When rhombohedral Hf6ZrCN6 [R3m] is calculated with PBEsol, the mean density of states in a window of roughly ±0.4 eV centred on EF is 0.272 states/eV per atom.
When Se_P in trigonal InAl3N3P [P3m1] (substitution level 1/4) is calculated with HSE06, the mean density of states in a window of roughly ±0.4 eV centred on EF is 0.051 states/eV per atom.
We ran GAM on hexagonal LaNiP [P63/mmc] and found that its mean density of states in a window of roughly ±0.4 eV centred on EF is 0.715 states/eV per atom.
We ran vdW-DF2 on O_C in perovskite Ti3AlC (substitution level 1/8) and found that its mean density of states in a window of roughly ±0.4 eV centred on EF is 0.901 states/eV per atom.
We ran PBEsol on Co3RuNi4Si4 [Pm] and found that its mean density of states in a window of roughly ±0.4 eV centred on EF is 0.769 states/eV per atom, its spin polarization near the Fermi level is -11.77 %, its polycrystalline shear modulus in the Voigt-Reuss-Hill approximation is 86.54 GPa, its Young's modulus (Voigt–Reuss–Hill average) is 230.4 GPa, its maximum zone-centre vibrational frequency of the computational cell is 426.4 cm⁻¹ and its highest spin magnetic moment among all atomic sites is 0.428 Bohr magnetons.
When Cd_Ga in hexagonal Ta4ZnGaC2 [P-6m2] (substitution level 1/4) is calculated with r²SCAN, the mean density of states in a window of roughly ±0.4 eV centred on EF is 0.337 states/eV per atom.
When Sn_Ir^{0} in hexagonal Sc3Ir2CoSn3 [P-62m] (simulation box of 27 atoms) is calculated with rev-vdW-DF2 (remark: doubtful), the mean density of states in a window of roughly ±0.4 eV centred on EF is 0.353 states/eV per atom.
We ran PBEsol on monoclinic La2ZnSi [P21/m] and found that its mean density of states in a window of roughly ±0.4 eV centred on EF is 0.979 states/eV per atom.
We ran vdW-DF2 on Cd_Au in cubic Nb6RhAu [Pm-3] (substitution level 1/4) and found that its mean density of states in a window of roughly ±0.4 eV centred on EF is 1.028 states/eV per atom.
We ran PBEsol on cubic HfAuCu4 [F-43m] and found that its mean density of states in a window of roughly ±0.4 eV centred on EF is 0.434 states/eV per atom.
When Au_In^{0} in tetragonal AuAgIn4 [P4/mmm] (simulation box of 24 atoms) is calculated with PBEsol, the mean density of states in a window of roughly ±0.4 eV centred on EF is 0.362 states/eV per atom.
When Re_Mo in hexagonal TiWMo2Co12 [P-6m2] (substitution level 1/6) is calculated with r2SCAN+rVV10+SOC, the mean density of states in a window of roughly ±0.4 eV centred on EF is 0.855 states/eV per atom.